First-principles data

compound	case	method	remark	result
α-cristobalite SiO2(101) terminated by 4.9 non-geminal single silanol groups per nm²	reaction O-SiH3* + H2O → O-SiH2(OH)* + H2 (co-reactant's ligand exchange; following O-H* + SiH3(NiPr2) → O-SiH3* + HNiPr2; the grafted Si is bonded to one O of the surface), 1.63 nm² cell	ωB97M-V//r2SCAN+rVV10	r2SCAN+rVV10 missed its lab check on barriers	activation barrier (from the adsorbed state) 1.50 eV; transition-state energy (relative to the separated reactants) 0.85 eV; reverse barrier (from the adsorbed products) 2.20 eV
Si(110):F (1 F per top Si)	etch step (*Si)(*SiF)2SiF + H2O(g) + H2O(g) → (*Si)(*SiF)2Si(OH) + HF(g) + H2O(g) (H2O replacing F, with a second H2O as the proton's relay), 1.25 nm² cell	rev-vdW-DF2//r2SCAN+rVV10	r2SCAN+rVV10 missed its lab check on barriers; a higher saddle may lie on the way	activation barrier (from the adsorbed state) 0.83 eV; transition-state energy (relative to the separated reactants) -0.20 eV; reverse barrier (from the adsorbed products) 0.09 eV; overall barrier (largest rise from any state to a later one, desorption included) 1.21 eV